First-principles data

Within PBEsol, tetragonal Ta2Ge in I4/mcm is found to have an E_form of -0.34 eV per atom.

Within PET-MAD-S 1.6 (machine-learned potential), rhombohedral Ag2SrLi2P2 in R-3m is found to have an E_form of -0.73 eV per atom.

monoclinic KRbSe5 in Cm was studied in rev-vdW-DF2 (remark: doubtful: it includes the strain energy of another functional's geometry), where its E_form equals -0.60 eV per atom.

NiTa2F12 in P-1 was studied in r2SCAN (remark: doubtful: it includes the strain energy of another functional's geometry), where its E_form equals -3.26 eV per atom.

rhombohedral CuFeSb2O6 in R3 was studied in PBEsol, where its E_form equals -1.17 eV per atom.

Within PBEsol, rhombohedral In4Ag2PdBa in R-3m is found to have an E_form of -0.31 eV per atom.

trigonal Co3Si2Ge in P-3m1 was studied in RPA@PBEsol (remark: doubtful: it includes the strain energy of another functional's geometry), where its E_form equals -0.12 eV per atom.

Within PET-OMAD-S (machine-learned potential), orthorhombic Sc4La4Ge4CN in Cmmm is found to have an E_form of -1.03 eV per atom.

trigonal Ag3Co4Ir in P3m1 was studied in r²SCAN+rVV10 (remark: doubtful: it includes the strain energy of another functional's geometry), where its E_form equals 0.19 eV per atom.

Within PET-OMat-S (machine-learned potential), monoclinic Ir2PtCoGe2Si6 in Pm is found to have an E_form of -0.39 eV per atom.

Within r2SCAN, cubic AlCr4Te8 in F-43m is found to have an E_form of -0.45 eV per atom.

tetragonal ordered Hg0.2Zn0.8Te in I-4m2 was studied in PBEsol, where its E_form equals -0.34 eV per atom.

Within LDA, an isolated sheet of monoclinic AuPS2 in Pm (layer number N = 1) is found to have an E_form of -0.08 eV per atom.

monoclinic ordered Hf1.5Zr0.5CN in C2/m was studied in r²SCAN+SOC (remark: doubtful: it includes the strain energy of another functional's geometry), where its E_form equals -1.57 eV per atom.

Within r²SCAN+rVV10, orthorhombic SnZrTe10 in Amm2 is found to have an E_form of -0.23 eV per atom.

Within LDA, rhombohedral TiMgN2 in R-3m (remark: doubtful: it includes the strain energy of another functional's geometry) is found to have an E_form of -1.71 eV per atom.

rhombohedral SnPd5 in R32 was studied in HSE06, where its E_form equals -0.48 eV per atom.

orthorhombic GaMg2PN4 in Pmn21 was studied in SevenNet-l3i5 (machine-learned potential), where its E_form equals -0.83 eV per atom.

Within PBEsol, cubic Ta3Sr4NaO12 in Im-3m is found to have an E_form of -2.93 eV per atom.

Within PET-MAD-S 1.6 (machine-learned potential), tetragonal barium thioaluminate (BaAl2S4) in P4/nbm is found to have an E_form of -1.76 eV per atom.

Within HSE06, In3Ag5 in Amm2 is found to have an E_form of -0.06 eV per atom.

Within LDA, monoclinic ordered In0.375Ga0.125Al0.5Sb0.125As0.875 in Pm (remark: doubtful: it includes the strain energy of another functional's geometry) is found to have an E_form of -0.28 eV per atom.

Within r2SCAN, tetragonal NiIr2O6 in P42/mnm is found to have an E_form of -0.98 eV per atom.

Within PBEsol, trigonal MgBaO2 in P3121 is found to have an E_form of -2.63 eV per atom.